At the LDA level, orthorhombic ordered Zr₀.₇₅Ti₀.₂₅O₂ (Amm2, no. 38) (P = 4 GPa) (remark: doubtful) shows a mean electron effective mass of 1.21 m_e. At the PBE level, rhombohedral Tl₃AsSe₃ (R3m, no. 160) shows a mean electron effective mass of 0.33 m_e. According to PBEsol, monoclinic ordered YIn₁.₅Al₀.₅N₃ (Cm, no. 8) has a mean electron effective mass of 0.10 m_e. According to PBE+D3(BJ), monoclinic GaAl₂Sb₂As (Cm, no. 8) has a mean electron effective mass of 0.07 m_e. At the PBEsol level, WTeMoO9 (P3m1) (+1.5% shear strain between [0001] and [1-100]) shows a mean electron effective mass of 0.66 m_e. At the PW91 level, rhombohedral TiSiC₂ (R3m, no. 160) shows a mean electron effective mass of 0.80 m_e. At the SCAN level, orthorhombic Ta₂O₅ (Cmmm, no. 65) (biaxially strained by -0.8% in the (001) plane) (remark: doubtful) shows a mean electron effective mass of 0.41 m_e. According to r2SCAN+rVV10, trigonal ordered Sn₀.₂₅Si₀.₇₅O₂ (P3m1, no. 156) (lattice fixed to that of GeSi₃O₈) has a mean electron effective mass of 0.76 m_e.